Calculated properties

Within HSE06 with spin–orbit coupling, n-type conduction in ordered Bi2Te2.5S0.5 in Cm, No. 8 is found to have a Seebeck coefficient at 900 K (doping 1e+18 per cm³) of -9 μV/K and a Seebeck coefficient at 900 K (doping 1e+19 per cm³) of -29 μV/K.
Within r2SCAN with spin–orbit coupling, hole-type charge carriers in CaSb2Te4 in R-3m, No. 166 (remark: The undoped crystal's own electrons and holes change the coefficient by 10 μV/K or more up to 10¹⁸ per cm³ at 600 K and up to 10¹⁹ at 900 K, and the second set's often at heavier doping and lower temperature too. Those values, of which some even have their sign reversed, hang on the gap, and on giving electrons and holes the same relaxation time. r2SCAN usually makes a gap too narrow. HSE06 gives these bands a gap of 0.53 eV) is found to have a Seebeck coefficient at 900 K (doping 1e+18 per cm³) of -25 μV/K.
Within HSE06 with spin–orbit coupling, electrons in La2SiO4(CO3) in P-1 is found to have a Seebeck coefficient at 900 K (doping 1e+18 per cm³) of -748 μV/K, a Seebeck coefficient at 900 K (doping 1e+19 per cm³) of -550 μV/K, a Seebeck coefficient at 900 K (doping 1e+20 per cm³) of -351 μV/K and a Seebeck coefficient at 900 K (doping 1e+21 per cm³) of -150 μV/K.
Hole-type charge carriers in zinc sulfide in P63mc, No. 186 was studied in HSE06 with spin–orbit coupling, where its Seebeck coefficient at 900 K (doping 1e+18 per cm³) equals 726 μV/K, its Seebeck coefficient at 900 K (doping 1e+19 per cm³) equals 528 μV/K, its Seebeck coefficient at 900 K (doping 1e+20 per cm³) equals 332 μV/K and its Seebeck coefficient at 900 K (doping 1e+21 per cm³) equals 153 μV/K.
N-type conduction in Mg2PtSi in P63/mmc, No. 194 was studied in r2SCAN with spin–orbit coupling (remark: The undoped crystal's own electrons and holes change the coefficient by 10 μV/K or more up to 10²¹ per cm³ at 300 K, up to 10²¹ at 600 K and up to 10²¹ at 900 K, and the second set's often at heavier doping and lower temperature too. Those values, of which some even have their sign reversed, hang on the overlap, and on giving electrons and holes the same relaxation time), where its Seebeck coefficient at 900 K (doping 1e+20 per cm³) equals 2 μV/K and its Seebeck coefficient at 900 K (doping 1e+21 per cm³) equals 0 μV/K.
Hole-type charge carriers in Ba3Sr3Sb2N2 in P63/mmc, No. 194 was studied in r2SCAN with spin–orbit coupling (remark: The undoped crystal's own electrons and holes change the coefficient by 10 μV/K or more up to 10¹⁸ per cm³ at 900 K, and the second set's often at heavier doping and lower temperature too. Those values hang on the gap, and on giving electrons and holes the same relaxation time. r2SCAN usually makes a gap too narrow. HSE06 gives these bands a gap of 1.25 eV), where its Seebeck coefficient at 900 K (doping 1e+21 per cm³) equals 94 μV/K.
Within r2SCAN with spin–orbit coupling, n-type conduction in Bi2Ge3Te6 in R3m, No. 160 (remark: The undoped crystal's own electrons and holes change the coefficient by 10 μV/K or more up to 10²⁰ per cm³ at 300 K, up to 10²⁰ at 600 K and up to 10²¹ at 900 K, and the second set's often at heavier doping and lower temperature too. Those values hang on the overlap, and on giving electrons and holes the same relaxation time. r2SCAN can close a real gap. HSE06 gives these bands no gap) is found to have a Seebeck coefficient at 900 K (doping 1e+18 per cm³) of -20 μV/K, a Seebeck coefficient at 900 K (doping 1e+19 per cm³) of -22 μV/K and a Seebeck coefficient at 900 K (doping 1e+20 per cm³) of -37 μV/K.
Hole-type charge carriers in Ba2LaSnS5 in Cmc21, No. 36 was studied in HSE06 with spin–orbit coupling, where its Seebeck coefficient at 900 K (doping 1e+21 per cm³) equals -5 μV/K.
Within r2SCAN with spin–orbit coupling, n-type conduction in Bi3AsS3 in P21/m, No. 11 (remark: The undoped crystal's own electrons and holes change the coefficient by 10 μV/K or more up to 10¹⁹ per cm³ at 300 K, up to 10¹⁹ at 600 K and up to 10²⁰ at 900 K, and the second set's often at heavier doping and lower temperature too. Those values, of which some even have their sign reversed, hang on the gap, and on giving electrons and holes the same relaxation time. r2SCAN usually makes a gap too narrow. HSE06 gives these bands a gap of 0.05 eV) is found to have a Seebeck coefficient at 900 K (doping 1e+18 per cm³) of 5 μV/K and a Seebeck coefficient at 900 K (doping 1e+19 per cm³) of -16 μV/K.
Within HSE06 with spin–orbit coupling, n-type conduction in SrPd3O4 in Pm-3n, No. 223 is found to have a Seebeck coefficient at 900 K (doping 1e+18 per cm³) of -57 μV/K, a Seebeck coefficient at 900 K (doping 1e+19 per cm³) of -92 μV/K and a Seebeck coefficient at 900 K (doping 1e+20 per cm³) of -149 μV/K.
Within HSE06 with spin–orbit coupling, n-type conduction in LaAgTeS in R-3m, No. 166 is found to have a Seebeck coefficient at 900 K (doping 1e+18 per cm³) of -712 μV/K, a Seebeck coefficient at 900 K (doping 1e+19 per cm³) of -513 μV/K, a Seebeck coefficient at 900 K (doping 1e+20 per cm³) of -317 μV/K and a Seebeck coefficient at 900 K (doping 1e+21 per cm³) of -137 μV/K.
Hole-type charge carriers in antiperovskite Sc3PbB was studied in HSE06 with spin–orbit coupling, where its Seebeck coefficient at 900 K (doping 1e+18 per cm³) equals 30 μV/K, its Seebeck coefficient at 900 K (doping 1e+19 per cm³) equals 31 μV/K, its Seebeck coefficient at 900 K (doping 1e+20 per cm³) equals 39 μV/K and its Seebeck coefficient at 900 K (doping 1e+21 per cm³) equals 79 μV/K.
Within HSE06 with spin–orbit coupling, holes in Na2PdH4 in I4/mmm is found to have a Seebeck coefficient at 900 K (doping 1e+18 per cm³) of 833 μV/K, a Seebeck coefficient at 900 K (doping 1e+19 per cm³) of 634 μV/K, a Seebeck coefficient at 900 K (doping 1e+20 per cm³) of 436 μV/K and a Seebeck coefficient at 900 K (doping 1e+21 per cm³) of 242 μV/K.
Within HSE06 with spin–orbit coupling, electrons in Ba5Ta2O9(O2) in C2/c is found to have a Seebeck coefficient at 900 K (doping 1e+18 per cm³) of -701 μV/K, a Seebeck coefficient at 900 K (doping 1e+19 per cm³) of -503 μV/K, a Seebeck coefficient at 900 K (doping 1e+20 per cm³) of -306 μV/K and a Seebeck coefficient at 900 K (doping 1e+21 per cm³) of -124 μV/K.
Holes in NaZnAs in P4/nmm was studied in HSE06 with spin–orbit coupling, where its Seebeck coefficient at 900 K (doping 1e+18 per cm³) equals 688 μV/K, its Seebeck coefficient at 900 K (doping 1e+19 per cm³) equals 494 μV/K, its Seebeck coefficient at 900 K (doping 1e+20 per cm³) equals 302 μV/K and its Seebeck coefficient at 900 K (doping 1e+21 per cm³) equals 129 μV/K.
Hole-type charge carriers in LaTeCl in P4/nmm, No. 129 was studied in HSE06 with spin–orbit coupling, where its Seebeck coefficient at 900 K (doping 1e+18 per cm³) equals 534 μV/K, its Seebeck coefficient at 900 K (doping 1e+19 per cm³) equals 431 μV/K, its Seebeck coefficient at 900 K (doping 1e+20 per cm³) equals 241 μV/K and its Seebeck coefficient at 900 K (doping 1e+21 per cm³) equals 83 μV/K.
Within HSE06 with spin–orbit coupling, hole-type charge carriers in C7H7LaN2O8 in P-1, No. 2 (remark: The holes are so heavy that they may hop rather than move in bands, which the calculation assumes) is found to have a Seebeck coefficient at 900 K (doping 1e+18 per cm³) of 845 μV/K, a Seebeck coefficient at 900 K (doping 1e+19 per cm³) of 646 μV/K, a Seebeck coefficient at 900 K (doping 1e+20 per cm³) of 448 μV/K and a Seebeck coefficient at 900 K (doping 1e+21 per cm³) of 253 μV/K.
Within HSE06 with spin–orbit coupling, hole-type charge carriers in LaAu3Sc4O12 in Im-3, No. 204 is found to have a Seebeck coefficient at 900 K (doping 1e+18 per cm³) of 829 μV/K, a Seebeck coefficient at 900 K (doping 1e+19 per cm³) of 631 μV/K, a Seebeck coefficient at 900 K (doping 1e+20 per cm³) of 432 μV/K and a Seebeck coefficient at 900 K (doping 1e+21 per cm³) of 233 μV/K.
Within r2SCAN with spin–orbit coupling, hole-type charge carriers in ordered MoSe1.5S0.5 in P-6m2, No. 187 (remark: The undoped crystal's own electrons and holes change the coefficient by 10 μV/K or more up to 10¹⁹ per cm³ at 600 K and up to 10¹⁹ at 900 K, and the second set's often at heavier doping and lower temperature too. Those values, of which some even have their sign reversed, hang on the gap, and on giving electrons and holes the same relaxation time. r2SCAN usually makes a gap too narrow) is found to have a Seebeck coefficient at 900 K (doping 1e+18 per cm³) of -24 μV/K.
Holes in Lu2Ge2O7 in C2/m was studied in HSE06 with spin–orbit coupling, where its Seebeck coefficient at 900 K (doping 1e+18 per cm³) equals 842 μV/K, its Seebeck coefficient at 900 K (doping 1e+19 per cm³) equals 643 μV/K, its Seebeck coefficient at 900 K (doping 1e+20 per cm³) equals 445 μV/K and its Seebeck coefficient at 900 K (doping 1e+21 per cm³) equals 249 μV/K.
Hole-type charge carriers in zirconium diphosphide in Pnma, No. 62 was studied in HSE06 with spin–orbit coupling, where its Seebeck coefficient at 900 K (doping 1e+20 per cm³) equals -6 μV/K and its Seebeck coefficient at 900 K (doping 1e+21 per cm³) equals 3 μV/K.
Within HSE06 with spin–orbit coupling, n-type conduction in Ba3CaTi2O8 in P-3m1, No. 164 is found to have a Seebeck coefficient at 900 K (doping 1e+18 per cm³) of -581 μV/K, a Seebeck coefficient at 900 K (doping 1e+19 per cm³) of -385 μV/K, a Seebeck coefficient at 900 K (doping 1e+20 per cm³) of -210 μV/K and a Seebeck coefficient at 900 K (doping 1e+21 per cm³) of -129 μV/K.
Holes in Cu2HgSiSe4 in I-42m was studied in HSE06 with spin–orbit coupling, where its Seebeck coefficient at 900 K (doping 1e+18 per cm³) equals 606 μV/K, its Seebeck coefficient at 900 K (doping 1e+19 per cm³) equals 507 μV/K, its Seebeck coefficient at 900 K (doping 1e+20 per cm³) equals 317 μV/K and its Seebeck coefficient at 900 K (doping 1e+21 per cm³) equals 158 μV/K.
N-type conduction in Ta2PdS6 in C2/m, No. 12 was studied in r2SCAN with spin–orbit coupling (remark: The undoped crystal's own electrons and holes change the coefficient by 10 μV/K or more up to 10²⁰ per cm³ at 300 K, up to 10²⁰ at 600 K and up to 10²¹ at 900 K, and the second set's often at heavier doping and lower temperature too. Those values hang on the overlap, and on giving electrons and holes the same relaxation time. r2SCAN can close a real gap. HSE06 gives these bands a gap of 0.32 eV), where its Seebeck coefficient at 900 K (doping 1e+18 per cm³) equals -7 μV/K.